Simulation summary

Sn3Se4 (R-3m), neutral O interstitial, 28-atom cell by rVV10 -> DOS near E$_F$ (about ±0.4 eV) 0.444 states/eV per atom
monoclinic Nb$_4$Ti$_{16}$C$_{15}$N (Cm, no. 8) by r²SCAN-L -> DOS near E$_F$ (about ±0.4 eV) 0.386 states/eV per atom
monoclinic Ge$_{10}$Si$_5$C (Pm, no. 6), P on the Ge site (site 3 of 10), 1/20 substitution by PBEsol -> DOS near E$_F$ (about ±0.4 eV) 0.135 states/eV per atom
C15 Ir$_2$Sc (Fd-3m, no. 227), Y on the Sc site, 1/8 substitution by MS2 -> DOS near E$_F$ (about ±0.4 eV) 0.786 states/eV per atom
orthorhombic CuZr$_3$P (Cmcm, no. 63) by HSE06 -> DOS near E$_F$ (about ±0.4 eV) 0.602 states/eV per atom
trigonal Al$_3$Sc$_9$N$_2$ (P-3m1, no. 164), neutral Sc vacancy (13-fold site), 28-atom host supercell by HSE06 -> DOS near E$_F$ (about ±0.4 eV) 0.549 states/eV per atom
monoclinic Ge$_2$SbTe$_2$Se (Pm, no. 6) by HSE06 -> DOS near E$_F$ (about ±0.4 eV) 0.190 states/eV per atom
tetragonal Ag$_2$Y$_3$La (P4/mmm, no. 123) by r2SCAN -> DOS near E$_F$ (about ±0.4 eV) 1.047 states/eV per atom